According to DFT-r2SCAN, the 90° 1/3⟨1-100⟩ partial dislocation on the basal plane in silicon carbide (SiC) (P63mc) (4H polytype, Burgers vector 1/3⟨1-100⟩, line along ⟨11-20⟩, glide plane (0001), core structure: glide set, with the double-period reconstruction, dipole array with cores 19 Å apart) (remark: not checked against measurements) has a shortest Si-C bond length at the Si core of 1.83 angstrom, a max. Si-C bond length, Si core of 2.04 angstrom and a d_Si-Si (Si core) of 2.33 angstrom.